{"formula": "(11-20)-oriented delafossite silver aluminate surface", "sg": "R-3m", "case": "7.2 Å film", "xc": "DFT-PBEsol", "ionization potential (IP) [eV]": 5.15}
{"formula": "molybdenum diselenide (MoSe2)", "case": "2D sheet", "xc": "DFT-PBEsol", "ionization potential (IP) [eV]": 5.42}
{"formula": "Ga2Al2SbAs3", "sg": "R3m", "case": "(11-20) surface, 6.2 Å film", "xc": "DFT-PBE", "ionization potential (IP) [eV]": 5.06}
{"formula": "(101)-oriented LaSbTe surface", "sg": "P4/nmm", "case": "7.9 Å film", "xc": "DFT-PBEsol", "ionization potential (IP) [eV]": 4.96}
{"formula": "Ga2AlAs3", "case": "(11-20) film, about 8 Å thick ({110} on the underlying cubic axes), with Sb for the outermost As", "xc": "DFT (LDA)", "ionization potential (IP) [eV]": 4.70}
{"formula": "(100)-oriented Mg3Zn2O5 surface", "sg": "C2/m", "case": "17.3 Å film", "xc": "DFT-PBEsol", "ionization potential (IP) [eV]": 4.18}
{"formula": "(010)-oriented GaAlN2 surface", "sg": "Pmc21", "case": "11.0 Å film", "xc": "DFT-PBEsol", "ionization potential (IP) [eV]": 5.81}
{"formula": "(110)-oriented zinc blende SiGe surface", "case": "3.9 Å film, hydrogen-capped", "xc": "DFT-PBE", "ionization potential (IP) [eV]": 5.07}
{"formula": "TiGeO4", "sg": "Cmmm", "case": "(100) surface, 12.8 Å film", "xc": "DFT-PBEsol", "ionization potential (IP) [eV]": 7.60}
{"formula": "(110)-oriented zinc blende cadmium selenide surface", "case": "10.8 Å film", "measured": "CdSe (wurtzite, P63mc): ionisation energy 6.62 eV ((110) face, photothreshold)", "xc": "HSE06@PBE", "ionization potential (IP) [eV]": 6.21}
{"formula": "(11-20)-oriented HgSnCO surface", "sg": "R3m", "case": "14.5 Å film", "xc": "DFT-PBE", "ionization potential (IP) [eV]": 5.30}
{"formula": "(11-20)-oriented AlCu2InO4 surface", "sg": "P-3m1", "case": "7.8 Å film", "xc": "DFT-r2SCAN", "ionization potential (IP) [eV]": 4.47}